DFT results

TiPbCl3I3 [P3] / DFT-LDA / directional harmonic mean hole mass ⟨1/mh*⟩⁻¹: 1.525 m0
CsCl-type RuSi [Pm-3m], germanium substituting for silicon (Ge_Si), sublattice concentration 1/16 / PW91 / density of electronic states g(E) within roughly 0.4 eV on either side of the Fermi level: 0.154 states/eV per atom
high-temperature tetragonal NbPO5, silicon substituting for phosphorus (Si_P), sublattice concentration 1/4 / SevenNet-0 (machine-learned potential) / substitution energy: 0.1 eV
SnHfSe2Te2 [Pm], neutral vacancy on the selenium sublattice (V_Se) (next to 1 Hf and 2 Sn), 24-atom supercell, referenced to the pure elements / PBE+D3(BJ) / formation energy E_f: 1.5 eV
Pt2Th [Fd-3m] / r2SCAN meta-GGA / a-axis length: 7.801 Å
K2Na3Br5 [I4/mmm], Rb substituting for K, 1 in 10 / r2SCAN meta-GGA / calculated largest energy gap near the Fermi level: 4.779 eV / calculated gap between the highest occupied and lowest unoccupied levels: 4.779 eV
Zr3GeO8 [I-42m], neutral vacancy on the zirconium sublattice (V_Zr) (4-fold site), calculated in a cell of 24 atoms / GGA-PBE / net spin magnetic moment per cell: 4 Bohr magnetons / highest spin magnetic moment among all atomic sites: 0.832 Bohr magnetons
O3-CoNaO2, (11-20)-oriented surface, 8.7 Å slab / r2SCAN+rVV10 / E_vac − E_VBM: 3.7 eV